DFT results

At the PBE level, Ni3PtGe2Si2 in Pm shows a Ni–neighbour distance averaged over the 10 closest atoms of 2.575 Å and a Pt–neighbour distance averaged over the 10 closest atoms of 2.659 Å.
At the LDA level, AsBrW in Pm, monoclinic (remark: doubtful: it includes the strain energy of another functional's geometry) shows a formation energy of -0.1 eV/atom.
At the rigid-ion Morse (force field) level, the (100) surface plane of α-cristobalite O2Si (7.5 Å thick film) shows a surface energy σ of 1.6 J m-2. In the lab, O2Si (amorphous) shows a mean surface energy of 0.259 J/m² (296 K, surface enthalpy, dried precipitated silica gel, heat of solution calorimetry).
According to PBE, the (111) surface of RuAg2 in Fm-3m (14.4 Å film) has a surface energy σ of 0.8 J m-2.